{"compound": "OH-terminated α-cristobalite SiO2(101) bearing 4.9 single Si–OH groups per square nanometer", "system": "surface O atom (bonded to Si; accepting an H bond from N, accepting an H bond from O; level with the adsorbate-free surface's top heavy atom) beside reacted Nb(NtBu)(NEt2)3 (turned into C16H41N4Nb (with H2 from the slab, on O)), areal coverage of 0.61 per square nanometer", "method": "r2SCAN+rVV10", "remark": "other products may be lower", "bond length d(O-Si) [Å]": 1.57, "hydrogen-bond distance to the H of the donor O–H group [Å]": 1.65, "hydrogen-bond distance to the H of the donor N–H group [Å]": 1.66}